According to LAK on r2SCAN geometries, a Ga atom (bonded to 4 O; 3.70 Å from the defect) at interstitial H (charge -1; as a hydroxyl; nearest metals Ga at 2.5 Å, Zn at 2.6 Å, Ga at 2.7 Å, Zn at 2.8 Å and Ga at 3.0 Å) in amorphous Ga-Zn oxide (Ga:Zn = 5:1) (remark: such values missed their lab check; a learned potential made the glass; metals trap two of the electrons) has a quadrupole coupling C_Q of ⁷¹Ga of -26.0 MHz.
According to HSE06 on r2SCAN geometries, a Ga atom (bonded to 4 O at 1.83 to 1.88 Å) (the lower in coupling of 2 such) in a-In-Ga-O (cation ratio In:Ga = 1:2) (defect-free, melt-quenched sample 5) (remark: such values missed their lab check; a learned potential made the glass) has a quadrupole coupling C_Q of ⁷¹Ga of -16.7 MHz.
At the r²SCAN level, a Ga atom (bonded to 5 O; 3.55 Å from the defect) at an O vacancy holding one H (charge -1; as H on metal; the missing O was bonded to 3 Ga; nearest metals Ga at 1.4 Å, Ga at 1.9 Å, Ga at 2.0 Å, Ga at 3.2 Å and Ga at 3.5 Å) in amorphous In-Ga oxide (In:Ga = 1:5) (remark: such values missed their lab check; a learned potential made the glass; metals trap two of the electrons, and in HSE06 such forms are almost never as stable as charge +1) shows a quadrupole coupling C_Q of ⁷¹Ga of -22.3 MHz and a field-gradient asymmetry η of 0.75.
According to r²SCAN, a Ga atom (bonded to 4 O; 3.80 Å from the defect) at an O vacancy (charge +2; the missing O was bonded to 2 Ga and 1 Zn; nearest metals Ga at 2.3 Å, Ga at 2.5 Å, Ga at 2.6 Å, Zn at 3.1 Å and Ga at 3.4 Å) in a-Ga-Zn-O (cation ratio Ga:Zn = 2:1) (remark: such values missed their lab check; a learned potential made the glass) has a quadrupole coupling C_Q of ⁷¹Ga of -15.9 MHz and a field-gradient asymmetry η of 0.87.